## LiGaTeS (Pna21)
r²SCAN results
bulk modulus: 35 GPa

## orthorhombic CrVO4 (Cmcm), temperature: 300
Boltzmann equation in PET-OMat, on a structure that the potential relaxed and DFT didn't results
remark: without scattering by spins
lattice thermal conductivity along b at 300 K by the Boltzmann equation in a learned potential: 20.53 W/(m K)
lattice thermal conductivity along c at 300 K by the Boltzmann equation in a learned potential: 22.71 W/(m K)

## SrMgIn2 (Cmcm), (001) surface
r2SCAN+rVV10 results
surface energy: 0.67 J/m2

## RhSSb (No. 198)
HSE results
calculated least direct gap: 1.83 eV

## PaRhAl5 (P4/mmm), (112) surface
r²SCAN results
surface energy: 1.63 J/m2

## InOSc₃ (No. 221)
GGA-PBEsol results
resistivity at 300 K of a square wire 8 nm wide: 41.1 μΩ cm

## warwickite-type BGaMgO₄
r²SCAN results
bulk modulus: 164 GPa

## AuGe (P63/mmc), no spin
r2SCAN+rVV10 results
density: 11.58 g/cm³
cohesive energy: 3.81 eV/atom
states at Fermi level: 0.321 per eV per atom

## BaMg₂Sn₂ (No. 129)
r²SCAN results
density: 4.78 g/cm³
energy above competing phases: -26 meV/atom
cohesive energy: 2.97 eV/atom
states at Fermi level: 0.17 per eV per atom

## chalcopyrite lithium gallium telluride
full matrix elements in PBEsol, on HSE06's bands results
electron mobility from full matrix elements: 35 cm²/(V s)

## Fe₈Ga (No. 139)
r²SCAN results
volume: 12.0 Å³/atom

## Ca₂S₄SeZn₃ (No. 119)
HSE results
formation energy: -1.31 eV/atom

## CuHg2AlTe4 (Pmn21)
HSE results
calculated band gap: 1.01 eV

## K₂O₂Pt (No. 71)
r²SCAN results
formation energy: -1.20 eV/atom

## Cs₂Pt₃Se₄ (No. 69)
HSE results
calculated band gap: 2.22 eV

## Li2BaSnTe4 (I-42m)
r2SCAN+rVV10 results
shear modulus: 14 GPa
Young's modulus: 36 GPa

## Ag₃NdTe₃ (No. 148)
r²SCAN results
remark: 4f moments left out
magnetic moment: 0.00 μB/atom

## AgCd₂InS₄ (No. 121)
r2SCAN+rVV10 results
calculated least direct gap: 1.08 eV

## Bi₆IrO₁₂(101̄0) (No. 148)
r²SCAN results
surface energy: 0.37 J/m2

## tetragonal spinel cobalt manganite
r²SCAN results
remark: without scattering by electrons or spins
lattice thermal conductivity along a at 300 K by the Boltzmann equation in r2SCAN: 17.27 W/(m K)
lattice thermal conductivity along b at 300 K by the Boltzmann equation in r2SCAN: 17.27 W/(m K)
lattice thermal conductivity along c at 300 K by the Boltzmann equation in r2SCAN: 10.64 W/(m K)
mean lattice thermal conductivity with one isotope of each element at 300 K by the Boltzmann equation in r2SCAN: 15.06 W/(m K)
lattice thermal conductivity in its best direction at 300 K by the Boltzmann equation in r2SCAN: 17.27 W/(m K)

## RbSr2BiO5 (Immm), (001) surface
r²SCAN results
surface energy: 0.88 J/m2

## BiGaSn₂(011̄8) (No. 160)
r2SCAN+rVV10 results
surface energy: 0.66 J/m2

## RhSc₄Te (No. 62)
r2SCAN+rVV10 results
density: 5.32 g/cm³
energy above competing phases: -2 meV/atom
cohesive energy: 5.04 eV/atom
states at Fermi level: 0.69 per eV per atom

## Ga2SiSe (I-42d)
r²SCAN results
lattice thermal conductivity along a at 300 K by the Boltzmann equation in r2SCAN: 11.76 W/(m K)
lattice thermal conductivity along b at 300 K by the Boltzmann equation in r2SCAN: 11.76 W/(m K)
lattice thermal conductivity along c at 300 K by the Boltzmann equation in r2SCAN: 10.70 W/(m K)
free path beyond which half of the heat is carried at 300 K by the Boltzmann equation in r2SCAN: 112.3 nm
mean lattice thermal conductivity with one isotope of each element at 300 K by the Boltzmann equation in r2SCAN: 11.68 W/(m K)
share of the heat-carrying phonons' scattering that is by four-phonon collisions at 300 K by the Boltzmann equation in r2SCAN: 9.3 %

## Ag₃Ga₂Na(202̄1) (No. 191)
r²SCAN results
surface energy: 0.75 J/m2

## Bi₃BrSe₄ (No. 12)
optB86b-vdW results
volume: 28.8 Å³/atom

## MgZnS2 (Pna21)
r2SCAN, from the elastic constants results
longitudinal sound speed of a polycrystal: 5.84 km/s
shear sound speed of a polycrystal: 2.94 km/s
Debye temperature from the elastic constants: 354 K

## Cu₂Ni₃Se₈ (No. 12)
GGA-PBEsol results
shear modulus: 25 GPa
Young's modulus: 67 GPa

## ordered As₂Se₁.₅S₁.₅ (No. 11)
r2SCAN+rVV10 results
bulk modulus: 26 GPa

## CaLaZn₁₀(112̄0) (No. 191)
r²SCAN results
work function: 3.90 eV

## BaS₃Sn (No. 62)
HSE results
calculated least direct gap: 1.93 eV

## NaCl-type yttrium monotelluride
r2SCAN+rVV10 results
formation energy: -1.53 eV/atom